According to r2SCAN+rVV10, the reaction Ru(tmm)(CO)3 → Ru(tmm)(CO)2* + CO* (Ru(tmm)(CO)3 = tricarbonyl(trimethylenemethane)ruthenium) at a full inhibitor layer of butanethiol (bound by BuSH → C4H9S* + ½ H2; 5.9 per nm²), less one molecule per cell, on clean Cu(100) surface (1.01 nm² cell) (remark: the reference layer relaxed to a lower form) has a reacting Ru-C distance at the transition state of 3.13 Å and a reacting C-Cu distance at the transition state of 6.67 Å. According to transition-state theory on rev-vdW-DF2//r2SCAN+rVV10, the reaction [C5H7O2]* + Ru(EtCp)(NC4H4) → EtCp* + [C5H7O2]Ru(NC4H4)* (Ru(EtCp)(NC4H4) = (ethylcyclopentadienyl)(pyrrolyl)ruthenium) at a full inhibitor layer of acetylacetone (enol) (bound by Hacac → C5H7O2* + ½ H2; 3.4 per nm²) on clean TiN(100) surface (1.78 nm² cell, gas at 10 Pa) (remark: not checked against measurements; from a constrained structure, not a true saddle; its electronic state is in doubt; with estimated vibrations) has a log10 of the rate constant of the reaction from the adsorbed state in s⁻¹ (250 °C) of -53.9. At the r2SCAN+rVV10 level, the reaction Ru(tmm)(CO)3 → Ru(tmm)(CO)2* + CO* (Ru(tmm)(CO)3 = tricarbonyl(trimethylenemethane)ruthenium) at a full inhibitor layer of acetone (bound by acetone → C3H5O* + ½ H2; 4.4 per nm²) on clean Ru(0001) surface (1.57 nm² cell) (remark: the inhibitors move aside, over an unknown barrier) shows a reacting Ru-C distance at the transition state (shorter of two) of 2.03 Å, a reacting Ru-C distance at the transition state (longer of two) of 2.94 Å and a reacting Ru-Ru distance at the transition state of 3.71 Å. According to transition-state theory on ωB97M-V//r2SCAN+rVV10, the reaction O-H* + HfCpCl3 → O-HfCl3* + CpH (HfCpCl3 = trichloro(cyclopentadienyl)hafnium) at a full inhibitor layer of aniline (bound by aniline + OH* → C6H6N* + H2O; 4.2 per nm²), less one molecule per cell, on amorphous HfO2 with 6.7 OH per nm² (1.19 nm² cell, gas at 10 Pa) (remark: not checked against measurements; one patch of a glass that a learned potential made; with estimated vibrations) has a log10 of the net rate per site in s⁻¹, ignoring competing reactions (150 °C) of -8.3, a log10 of the net rate per site in s⁻¹, ignoring competing reactions (250 °C) of -7.1 and a log10 of the net rate per site in s⁻¹, ignoring competing reactions (350 °C) of -6.3. According to transition-state theory on HSE06-D3(BJ)//r2SCAN+rVV10, the reaction NH2* + OctPO3H2 → C8H18O3P* + NH3 (OctPO3H2 = octylphosphonic acid) on a-Si3N4 surface bearing 4.3 NH2 groups and 4.3 NH groups per nm² (2.33 nm² cell, gas at 10 Pa) (remark: r2SCAN+rVV10 missed its lab check on sticking probabilities; its edge-sharing tetrahedra may be unusually reactive; one patch of a glass that a learned potential made; other bonds change too; the slab has a lower form) has a log10 of the net rate per site in s⁻¹, ignoring competing reactions (150 °C) of 1.8, a log10 of the net rate per site in s⁻¹, ignoring competing reactions (250 °C) of 3.6, a log10 of the net rate per site in s⁻¹, ignoring competing reactions (350 °C) of 3.6 and a log10 of the net rate per site in s⁻¹, ignoring competing reactions (450 °C) of 2.3. According to transition-state theory on optB88-vdW//r2SCAN+rVV10, HfI4 adsorbed on a full inhibitor layer of aniline (bound by aniline → C6H6N* + ½ H2; 2.7 per nm²), less one molecule per cell, on clean W(110) surface (1.48 nm² cell, gas at 10 Pa) (remark: not checked against measurements; with estimated vibrations) has a log10 of the equilibrium fractional coverage by the intact molecule, ignoring reactions (250 °C) of 0.0. According to transition-state theory on HSE06-D3(BJ)//r2SCAN+rVV10, the reaction Ru(tmm)(CO)3 → Ru(tmm)(CO)2* + CO (Ru(tmm)(CO)3 = tricarbonyl(trimethylenemethane)ruthenium) at a full inhibitor layer of (dimethylamino)trimethylsilane (bound by SiMe3(NMe2) + H* → SiC3H9* + C2H7N; 2.5 per nm²) on (101) surface of α-cristobalite SiO2 with 4.9 single Si-OH groups per nm² (1.63 nm² cell, gas at 10 Pa) (remark: not checked against measurements; with estimated vibrations) has a Arrhenius activation energy of the reaction from the adsorbed state (250 °C) of 2.68 eV, a log10 of the rate constant of the reaction from the adsorbed state in s⁻¹ (250 °C) of -12.1, a log10 of the reverse rate constant in s⁻¹ (250 °C) of 8.2 and a log10 of the reaction probability per collision (250 °C) of -25.8. According to transition-state theory on r2SCAN+rVV10, HfCl4 adsorbed on a full inhibitor layer of aniline (bound by aniline → C6H6N* + H*; 2.7 per nm²), less one molecule per cell, on bare amorphous Al2O3 (1.11 nm² cell) (remark: not checked against measurements; one patch of a glass that a learned potential made; with estimated vibrations) has a Arrhenius activation energy of molecular desorption (250 °C) of 1.75 eV, a log10 of the prefactor of molecular desorption in s⁻¹ (250 °C) of 18.0, a log10 of the rate constant of molecular desorption in s⁻¹ (150 °C) of -2.8, a log10 of the rate constant of molecular desorption in s⁻¹ (250 °C) of 1.2 and a log10 of the rate constant of molecular desorption in s⁻¹ (350 °C) of 3.9. At the transition-state theory on ωB97M-V//r2SCAN+rVV10 (no better than guessing on published processes) level, the initial uptake of methoxo(methyl)bis(methylcyclopentadienyl)hafnium with no inhibitor on Si(100)-(2×1), with one NH2 and one H on each dimer, and every NH2 on the same side of the row versus amorphous SiO2 with 4.1 OH per nm² (precursor at 10 Pa) (remark: r2SCAN+rVV10 missed its lab check on sticking probabilities; first steps on ideal surfaces, not a film's selectivity; one patch of a glass that a learned potential made; the reference surface relaxed to a lower form; the slab has a lower form; this approach missed its lab check on selectivity) shows a log10 of the uptake rate on nitrided Si over that on SiO2 (150 °C) of -11.0, a log10 of the uptake rate on nitrided Si over that on SiO2 (250 °C) of -9.3 and a log10 of the uptake rate on nitrided Si over that on SiO2 (350 °C) of -7.7. At the transition-state theory on ωB97M-V//r2SCAN+rVV10 level, the reaction Ge-H* + B2H6 → Ge-B2H5* + H2 on (2×1)-reconstructed Si0.5Ge0.5(100) with each dimer atom capped by one H (1.22 nm² cell, gas at 10 Pa) (remark: not checked against measurements; one random arrangement of the alloy; other bonds change too) shows a log10 of the rate constant of desorption of the gaseous product in s⁻¹ (250 °C) of 12.1. At the transition-state theory on optB88-vdW//r2SCAN+rVV10 level, Mo(CO)6 adsorbed on a full inhibitor layer of acetic acid (bound by AcOH → C2H3O* + O* + ½ H2; 3.9 per nm²) on clean Mo(110) surface (1.54 nm² cell, gas at 10 Pa) (remark: not checked against measurements; with estimated vibrations) shows a log10 of the equilibrium fractional coverage by the intact molecule, ignoring reactions (250 °C) of -6.7. At the optB88-vdW//r2SCAN+rVV10 level, tricarbonyl(1,3-cyclohexadiene)ruthenium adsorbed on clean Co(0001) surface (0.84 nm² cell) (remark: not checked against measurements) shows a molecular adsorption energy (negative if bound) of -2.42 eV. According to transition-state theory on optB88-vdW//r2SCAN+rVV10, the reaction O-[C4H12NSi]* + Ru(EtCp)2 → O-Ru(EtCp)* + [C4H12NSi]EtCp (Ru(EtCp)2 = bis(ethylcyclopentadienyl)ruthenium) at a full inhibitor layer of bis(dimethylamino)dimethylsilane (bound by SiMe2(NMe2)2 + H* → SiC4H12N* + C2H7N; 1.9 per nm²) on disordered RuO2 layer on Ru(0001), with 3.8 OH per nm² (a model of ruthenium's native oxide) (1.57 nm² cell, gas at 10 Pa) (remark: not checked against measurements; from a constrained structure, not a true saddle; its electronic state is in doubt; one patch of a glass that a learned potential made; with estimated vibrations) has a log10 of the rate constant of the reaction from the adsorbed state in s⁻¹ (250 °C) of -37.3. According to optB88-vdW//r2SCAN+rVV10, the reaction MoOCl4 → MoCl4* + O* on bare cubic-phase TaN(100) with a distortion (1.54 nm² cell) (remark: not checked against measurements; a structure isn't fully relaxed; its electronic state is in doubt; the ideal slab's distortion is peculiar to this cell) has a reaction energy (from the separated reactants to the adsorbed products, with the surface annealed) of -6.92 eV. According to transition-state theory on optB88-vdW//r2SCAN+rVV10, the reaction Si-H* + RuO4 → Si-(RuO4·H)* on Si(100)-(2×1), with one NH2 and one H on each dimer, and every NH2 on the same side of the row (1.18 nm² cell, gas at 10 Pa) (remark: r2SCAN+rVV10 missed its lab check on sticking probabilities; a lower path may exist; a lower, reacted state exists) has a log10 of the reverse rate constant in s⁻¹ (250 °C) of -15.5 and a log10 of the reaction probability per collision (250 °C) of 0.0.